formula	case	functional	remark	Si 2p3/2 core-level binding energy (CLBE, from the surface's pre-adsorption vacuum level, aligned to one measured peak) [eV]	ΔEB(Si 2p3/2) relative to the substrate line [eV]
SiO₂ (amorphous, 4.1 surface F per nm²)	surface Si atom (bonded to 3 O and F, and to N of the adsorbate; 0.9 Å below the adsorbate-free surface's top heavy atom) beside intact adsorbed Mo(NtBu)2(NMe2)2, 0.69 nm⁻² coverage	HSE06 ΔSCF on r2SCAN+rVV10 geometries	its lab check passed, but had no case like this; one small patch, and a learned potential made the glass; the surface is metastable, as it has a lower form	109.27	-0.29